DFT (PBEsol) gives Cr3Fe in R-3m a lowest optical phonon at the zone centre (negative if imaginary) of 142.9 cm⁻¹.
DFT (PBEsol) gives tetragonal YMgGe in I4/mmm a lowest optical phonon at the zone centre (negative if imaginary) of 94.94 cm⁻¹.
PET-OMat-S (machine-learned potential) predicts that orthorhombic rubidium trichlorostannate (RbSnCl3) in Amm2 (remark: doubtful: it relaxed to a cell whose proportions differ from the given one's by over 8%) has a lowest optical phonon at the zone centre (negative if imaginary) of -59.55 cm⁻¹.
DFT (PBEsol) gives monoclinic In2PSb in Cm a lowest optical phonon at the zone centre (negative if imaginary) of 33.37 cm⁻¹.
PET-MAD-S 1.6 (machine-learned potential) predicts that Tl6SePo2 in C2/m has a lowest optical phonon at the zone centre (negative if imaginary) of 12.43 cm⁻¹.
PET-OMat-S (machine-learned potential) predicts that tetragonal InRh2Zr2 in P4/mbm has a lowest optical phonon at the zone centre (negative if imaginary) of 55.47 cm⁻¹.
PET-OMat-S (machine-learned potential) predicts that tetragonal ZnAg3Y4 in P4/mmm has a lowest optical phonon at the zone centre (negative if imaginary) of 50.33 cm⁻¹.
DFT (PBEsol) predicts that orthorhombic Pd2PtFe3 in Pmmm has a lowest optical phonon at the zone centre (negative if imaginary) of 73.55 cm⁻¹.